According to LAK, CdMgSSe (space group R3m) has a computed smallest direct gap of 2.492 eV. At the PBE level, SiSn (space group P6₃mc) shows a computed smallest direct gap of 0.230 eV. According to HSE06, GeZnO₂ (space group Pmma) has a computed smallest direct gap of 0.981 eV. At the PBE0+D3(BJ)-ATM level, Al₃GaCdZnO₈ (space group R3m) shows a computed smallest direct gap of 5.380 eV. Measurements on unstrained LiNbO3 (R3c) find a smallest direct gap of 4.0 eV (single crystal, 298 K, direct transition). According to LDA, trigonal lithium metaniobate ((0001) biaxial strain, ε = -1.5%) has a computed smallest direct gap of 3.498 eV. According to B3LYP, SbBN₂ (space group C2/m) has a computed smallest direct gap of 1.834 eV. In the lab, Ga0.25Al0.75As (alloy, F-43m) shows a smallest direct gap of 2.42 eV (300 K, Schottky barrier photoresponse). At the HSE03 level, Al₃GaAs₄ (space group R3m) shows a computed smallest direct gap of 1.739 eV. According to rev-vdW-DF2, W2SSe3 (space group Pmn21) has a computed smallest direct gap of 1.134 eV.